First-principles data

formula  system  method  remark  result
amorphous In-Ga-Zn oxide (In:Ga:Zn = 2:3:1)  O atom (bonded to 1 In and 2 Ga; 3.60 Å from the defect) at interstitial H (charge +1; as a hydroxyl; nearest metals Ga at 2.4 Å, Ga at 2.5 Å, In at 2.7 Å, Ga at 2.9 Å and Ga at 3.0 Å)  r²SCAN  such values missed their lab check; a learned potential made the glass  ¹⁷O NMR quadrupolar coupling parameter C_Q 4.52 MHz; asymmetry η_Q of the quadrupole coupling tensor 0.56
a-In–Ga–Zn–O with cation ratio In:Ga:Zn = 1:2:1  O atom (bonded to 2 Ga and 1 Zn; 3.46 Å from the defect) at interstitial H (charge +1; as a hydroxyl; nearest metals Ga at 2.4 Å, Ga at 2.5 Å, In at 2.6 Å, Ga at 2.7 Å and In at 3.0 Å)  r²SCAN  such values missed their lab check; a learned potential made the glass  ¹⁷O NMR quadrupolar coupling parameter C_Q 4.68 MHz; asymmetry η_Q of the quadrupole coupling tensor 0.21
a-In–Ga–Zn–O with cation ratio In:Ga:Zn = 3:1:2  O atom (bonded to 3 In and 1 Zn; 2.76 Å from the defect) at an O vacancy holding one H (charge -1; as H on metal; the missing O was bonded to 1 In, 1 Ga and 2 Zn; nearest metals Ga at 2.0 Å, Zn at 2.1 Å, Zn at 2.1 Å, In at 2.5 Å and Ga at 3.3 Å)  r²SCAN  such values missed their lab check; a learned potential made the glass; it may ionize in a larger cell; metals trap two of the electrons, and in HSE06 such forms are almost never as stable as charge +1  ¹⁷O NMR quadrupolar coupling parameter C_Q -2.33 MHz; asymmetry η_Q of the quadrupole coupling tensor 0.67
a-Ga-Zn-O (cation ratio Ga:Zn = 5:1)  O atom (bonded to 3 Ga at 1.86 to 1.93 Å), undefected host, quenched structure no. 3  HSE06 on r²SCAN geometries  such values missed their lab check; a learned potential made the glass  ¹⁷O NMR quadrupolar coupling parameter C_Q 5.88 MHz
a-In–Ga–Zn–O with cation ratio In:Ga:Zn = 1:3:6  O atom (bonded to 1 Ga and 2 Zn at 1.85 to 1.92 Å) (the lower in coupling of 2 such), undefected host, quenched structure no. 6  HSE06 on r²SCAN geometries  such values missed their lab check; a learned potential made the glass  ¹⁷O NMR quadrupolar coupling parameter C_Q 5.50 MHz
a-In–Ga–Zn–O with cation ratio In:Ga:Zn = 2:1:1  O atom (bonded to 1 In and 2 Ga; 3.16 Å from the defect) at an O vacancy holding one H (charge -1; as H on metal; the missing O was bonded to 3 In and 1 Zn; nearest metals Zn at 1.7 Å, In at 1.9 Å, In at 2.0 Å, In at 2.4 Å and Ga at 3.7 Å)  HSE06 on r²SCAN geometries  such values missed their lab check; a learned potential made the glass; it may ionize in a larger cell; metals trap two of the electrons, and in HSE06 such forms are almost never as stable as charge +1  ¹⁷O NMR quadrupolar coupling parameter C_Q 4.81 MHz
a-In–Ga–Zn–O with cation ratio In:Ga:Zn = 1:4:1  O atom (bonded to 1 In and 2 Ga; to 2 In and 2 Ga without the defect; 3.82 Å from the defect) at interstitial H (charge -1; as a hydroxyl; nearest metals Ga at 2.3 Å, Ga at 2.5 Å, Ga at 2.5 Å, Ga at 2.6 Å and Ga at 2.7 Å)  LAK on r²SCAN geometries  such values missed their lab check; a learned potential made the glass; it may ionize in a larger cell; metals trap two of the electrons, and in HSE06 such forms are almost never as stable as charge +1  ¹⁷O NMR quadrupolar coupling parameter C_Q 4.92 MHz
a-In–Ga–Zn–O with cation ratio In:Ga:Zn = 4:1:1  O atom (bonded to 4 In; 2.95 Å from the defect) at an O vacancy (charge 0; the missing O was bonded to 3 In; nearest metals In at 1.7 Å, In at 2.1 Å, In at 2.5 Å, In at 3.1 Å and In at 3.1 Å)  HSE06 on r²SCAN geometries  such values missed their lab check; a learned potential made the glass; it may ionize in a larger cell; the sign means little, as η is near 1  ¹⁷O NMR quadrupolar coupling parameter C_Q -2.22 MHz
a-In2O3  O atom (bonded to 3 In; 3.97 Å from the defect) at interstitial H (charge -1; as a hydroxyl; nearest metals In at 2.6 Å, In at 2.7 Å, In at 2.8 Å, In at 2.8 Å and In at 2.9 Å)  r²SCAN  such values missed their lab check; a learned potential made the glass; metals trap two of the electrons, and in HSE06 such forms are almost never as stable as charge +1; includes a lasting rearrangement of the glass  ¹⁷O NMR quadrupolar coupling parameter C_Q 4.48 MHz; asymmetry η_Q of the quadrupole coupling tensor 0.75
amorphous InGaZnO4 generated with a cooling rate of 3 K/ps  O atom (bonded to 1 Ga and 2 Zn; to 1 Ga and 3 Zn without the defect; 2.53 Å from the defect) at an O vacancy (charge +2; the missing O was bonded to 1 Ga and 2 Zn; nearest metals Zn at 2.2 Å, Ga at 2.7 Å, Zn at 2.8 Å, Zn at 3.0 Å and Ga at 3.5 Å)  HSE06 on r²SCAN geometries  such values missed their lab check; a learned potential made the glass; includes a lasting rearrangement of the glass  ¹⁷O NMR quadrupolar coupling parameter C_Q 5.62 MHz
a-Ga-Zn-O (cation ratio Ga:Zn = 1:2)  O atom (bonded to 2 Ga and 1 Zn; 3.54 Å from the defect) at interstitial H (charge -1; as H on metal; nearest metals Zn at 1.7 Å, Zn at 1.7 Å, Zn at 2.6 Å, Ga at 2.7 Å and Zn at 2.7 Å)  HSE06 on r²SCAN geometries  such values missed their lab check; a learned potential made the glass; usually not the lowest form at this charge  ¹⁷O NMR quadrupolar coupling parameter C_Q 4.94 MHz
amorphous In-Ga-Zn oxide (In:Ga:Zn = 3:1:1)  O atom (bonded to 2 In and 2 Zn; to 2 In and 1 Zn without the defect; 2.61 Å from the defect) at an O vacancy (charge 0; the missing O was bonded to 2 In and 2 Zn; nearest metals Zn at 1.5 Å, In at 1.9 Å, In at 2.3 Å, Zn at 2.3 Å and Zn at 3.5 Å)  r²SCAN  such values missed their lab check; a learned potential made the glass; it may ionize in a larger cell  ¹⁷O NMR quadrupolar coupling parameter C_Q 3.36 MHz; asymmetry η_Q of the quadrupole coupling tensor 0.71
a-In–Ga–Zn–O with cation ratio In:Ga:Zn = 3:2:1  O atom (bonded to 2 In and 1 Ga; 2.77 Å from the defect) at interstitial H (charge -1; as a hydroxyl; nearest metals Ga at 2.4 Å, In at 2.8 Å, In at 3.0 Å, In at 3.2 Å and Ga at 3.2 Å)  HSE06 on r²SCAN geometries  such values missed their lab check; a learned potential made the glass; it may ionize in a larger cell; metals trap two of the electrons, and in HSE06 such forms are almost never as stable as charge +1; includes a lasting rearrangement of the glass  ¹⁷O NMR quadrupolar coupling parameter C_Q 5.64 MHz
a-In–Ga–Zn–O with cation ratio In:Ga:Zn = 5:1:6  O atom (bonded to 1 In, 1 Ga and 2 Zn at 1.86 to 2.18 Å), undefected host, quenched structure no. 5  HSE06 on r²SCAN geometries  such values missed their lab check; a learned potential made the glass  ¹⁷O NMR quadrupolar coupling parameter C_Q 3.32 MHz
amorphous In-Zn oxide (In:Zn = 1:3)  O atom (bonded to 1 In and 3 Zn at 1.93 to 2.12 Å), defect-free, quenched sample 6  HSE06 on r²SCAN geometries  such values missed their lab check; a learned potential made the glass  ¹⁷O NMR quadrupolar coupling parameter C_Q 2.25 MHz
a-Ga2O3  O atom (bonded to 3 Ga; 2.99 Å from the defect) at an O vacancy holding two H (charge +2; as one H on metal and a hydroxyl; the missing O was bonded to 3 Ga; nearest metals Ga at 1.9 Å, Ga at 2.3 Å, Ga at 2.5 Å, Ga at 2.7 Å and Ga at 2.9 Å)  r²SCAN  such values missed their lab check; a learned potential made the glass  ¹⁷O NMR quadrupolar coupling parameter C_Q 5.79 MHz; asymmetry η_Q of the quadrupole coupling tensor 0.42
a-In-Zn-O (cation ratio In:Zn = 5:1)  O atom (neighbours In at 2.01 Å (which has 6 O), In at 2.12 Å (6 O), In at 2.16 Å (5 O); 2.68 Å from the defect) at interstitial H (charge -1; as H on metal; nearest metals In at 1.8 Å, Zn at 1.9 Å, In at 2.8 Å, Zn at 2.9 Å and In at 2.9 Å)  LAK on r²SCAN geometries  such values missed their lab check; a learned potential made the glass; usually not the lowest form at this charge  ¹⁷O NMR quadrupolar coupling parameter C_Q 2.84 MHz; asymmetry η_Q of the quadrupole coupling tensor 0.57
a-In-Ga-O (cation ratio In:Ga = 1:2)  O atom (bonded to 3 Ga at 1.85 to 1.94 Å), undefected host, quenched structure no. 7  HSE06 on r²SCAN geometries  such values missed their lab check; a learned potential made the glass  ¹⁷O NMR quadrupolar coupling parameter C_Q 6.31 MHz
amorphous In-Ga oxide (In:Ga = 2:1)  O atom (bonded to 3 In and 1 Ga at 1.87 to 2.41 Å), defect-free, quenched sample 8  r²SCAN  such values missed their lab check; a learned potential made the glass  ¹⁷O NMR quadrupolar coupling parameter C_Q 1.86 MHz; asymmetry η_Q of the quadrupole coupling tensor 0.80
amorphous In-Ga-Zn oxide (In:Ga:Zn = 2:1:2)  O atom (bonded to 1 In, 1 Ga and 1 Zn; 3.60 Å from the defect) at an O vacancy with one H 3.2 Å away (charge -1; as H on metal; the missing O was bonded to 1 In, 1 Ga and 2 Zn; the metals nearest to the vacant site are Ga at 1.5 Å, In at 1.9 Å, Zn at 2.2 Å, In at 3.0 Å and In at 3.6 Å)  LAK on r²SCAN geometries  such values missed their lab check; a learned potential made the glass; metals trap two of the electrons, and in HSE06 such forms are almost never as stable as charge +1  ¹⁷O NMR quadrupolar coupling parameter C_Q 4.45 MHz
a-In-Zn-O (cation ratio In:Zn = 1:1)  O atom (bonded to 3 In; 3.02 Å from the defect) at an O vacancy holding one H (charge +1; as H on metal; the missing O was bonded to 1 In and 2 Zn; nearest metals Zn at 1.8 Å, Zn at 1.9 Å, In at 2.4 Å, In at 3.4 Å and Zn at 3.5 Å)  HSE06 on r²SCAN geometries  such values missed their lab check; a learned potential made the glass  ¹⁷O NMR quadrupolar coupling parameter C_Q 6.07 MHz
a-In–Ga–Zn–O with cation ratio In:Ga:Zn = 5:1:3  O atom (bonded to 4 In and 1 Zn; 3.08 Å from the defect) at an O vacancy holding one H (charge +1; as H on metal; the missing O was bonded to 2 In and 2 Zn; nearest metals In at 1.9 Å, Zn at 2.0 Å, Zn at 2.4 Å, In at 2.6 Å and Ga at 3.5 Å)  LAK on r²SCAN geometries  such values missed their lab check; a learned potential made the glass  ¹⁷O NMR quadrupolar coupling parameter C_Q -2.22 MHz
a-Ga-Zn-O (cation ratio Ga:Zn = 1:1)  O atom (bonded to 2 Ga and 2 Zn; 2.88 Å from the defect) at an O vacancy (charge 0; the missing O was bonded to 2 Ga and 1 Zn; nearest metals Ga at 1.5 Å, Ga at 1.7 Å, Zn at 2.5 Å, Ga at 3.5 Å and Ga at 3.8 Å)  LAK on r²SCAN geometries  such values missed their lab check; a learned potential made the glass  ¹⁷O NMR quadrupolar coupling parameter C_Q 2.44 MHz
a-In–Ga–Zn–O with cation ratio In:Ga:Zn = 10:1:1  O atom (bonded to 3 In; 2.90 Å from the defect) at an O vacancy holding one H (charge -1; as H on metal; the missing O was bonded to 4 In; nearest metals In at 2.0 Å, In at 2.4 Å, Zn at 2.6 Å, In at 2.8 Å and In at 2.8 Å)  LAK on r²SCAN geometries  such values missed their lab check; a learned potential made the glass; it may ionize in a larger cell; metals trap two of the electrons, and in HSE06 such forms are almost never as stable as charge +1; includes a lasting rearrangement of the glass  ¹⁷O NMR quadrupolar coupling parameter C_Q 4.31 MHz
a-In-Zn-O (cation ratio In:Zn = 1:5)  O atom (bonded to 1 In and 3 Zn; 3.97 Å from the defect) at an O vacancy holding two H (charge +2; as one H on metal and a hydroxyl; the missing O was bonded to 2 In and 2 Zn; nearest metals Zn at 1.8 Å, In at 2.4 Å, In at 2.4 Å, Zn at 2.8 Å and Zn at 3.6 Å)  r²SCAN  such values missed their lab check; a learned potential made the glass  ¹⁷O NMR quadrupolar coupling parameter C_Q 1.88 MHz; asymmetry η_Q of the quadrupole coupling tensor 0.82
a-In-Ga-O (cation ratio In:Ga = 1:5)  O atom (bonded to 1 In and 2 Ga; 2.34 Å from the defect) at an O vacancy holding two H (charge +2; as one H on metal and a hydroxyl; the missing O was bonded to 1 In and 2 Ga; nearest metals Ga at 1.8 Å, Ga at 1.9 Å, In at 2.3 Å, Ga at 3.1 Å and Ga at 3.3 Å)  HSE06 on r²SCAN geometries  such values missed their lab check; a learned potential made the glass  ¹⁷O NMR quadrupolar coupling parameter C_Q 5.73 MHz
amorphous In-Ga oxide (In:Ga = 1:1)  O atom (bonded to 4 In; 3.12 Å from the defect) at an O vacancy with one H 3.2 Å away (charge -1; as H on metal; the missing O was bonded to 1 In and 2 Ga; the metals nearest to the vacant site are In at 1.7 Å, Ga at 1.7 Å, Ga at 2.2 Å, Ga at 2.6 Å and Ga at 3.5 Å)  r²SCAN  such values missed their lab check; a learned potential made the glass; metals trap two of the electrons, and in HSE06 such forms are almost never as stable as charge +1; includes a lasting rearrangement of the glass; the sign means little, as η is near 1  ¹⁷O NMR quadrupolar coupling parameter C_Q 1.12 MHz; asymmetry η_Q of the quadrupole coupling tensor 0.97
a-Ga-Zn-O (cation ratio Ga:Zn = 1:5)  O atom (bonded to 4 Zn; 3.00 Å from the defect) at interstitial H (charge -1; as H on metal; nearest metals Zn at 1.6 Å, Ga at 1.7 Å, Ga at 3.1 Å, Zn at 3.2 Å and Zn at 3.4 Å)  HSE06 on r²SCAN geometries  such values missed their lab check; a learned potential made the glass; usually not the lowest form at this charge; the sign means little, as η is near 1  ¹⁷O NMR quadrupolar coupling parameter C_Q 3.46 MHz
amorphous In-Zn oxide (In:Zn = 1:2)  O atom (bonded to 1 In and 3 Zn; 3.31 Å from the defect) at an O vacancy with one H 2.9 Å away (charge -1; as H on metal; the missing O was bonded to 1 In and 3 Zn; the metals nearest to the vacant site are Zn at 1.5 Å, Zn at 1.6 Å, Zn at 1.9 Å, In at 2.7 Å and In at 2.9 Å)  r²SCAN  such values missed their lab check; a learned potential made the glass; metals trap two of the electrons, and in HSE06 such forms are almost never as stable as charge +1  ¹⁷O NMR quadrupolar coupling parameter C_Q -1.75 MHz; asymmetry η_Q of the quadrupole coupling tensor 0.36
a-In-Ga-O (cation ratio In:Ga = 3:1)  O atom (bonded to 2 In and 1 Ga; 3.75 Å from the defect) at interstitial H (charge -1; as a hydroxyl; nearest metals In at 2.5 Å, In at 2.6 Å, In at 2.8 Å, In at 3.0 Å and In at 3.3 Å)  HSE06 on r²SCAN geometries  such values missed their lab check; a learned potential made the glass; it may ionize in a larger cell; metals trap two of the electrons, and in HSE06 such forms are almost never as stable as charge +1  ¹⁷O NMR quadrupolar coupling parameter C_Q 4.18 MHz
a-In–Ga–Zn–O with cation ratio In:Ga:Zn = 4:2:3  O atom (bonded to 4 In; 2.87 Å from the defect) at an O vacancy holding one H (charge -1; as H on metal; the missing O was bonded to 1 In, 1 Ga and 2 Zn; nearest metals Ga at 1.7 Å, Zn at 1.9 Å, Zn at 1.9 Å, In at 2.6 Å and Ga at 3.2 Å)  r²SCAN  such values missed their lab check; a learned potential made the glass; metals trap two of the electrons, and in HSE06 such forms are almost never as stable as charge +1  ¹⁷O NMR quadrupolar coupling parameter C_Q -2.02 MHz; asymmetry η_Q of the quadrupole coupling tensor 0.89
a-In-Zn-O (cation ratio In:Zn = 2:1)  O atom (bonded to 2 In and 1 Zn at 1.93 to 2.12 Å) (the lower in coupling of 2 such), undefected host, quenched structure no. 8  HSE06 on r²SCAN geometries  such values missed their lab check; a learned potential made the glass  ¹⁷O NMR quadrupolar coupling parameter C_Q 4.20 MHz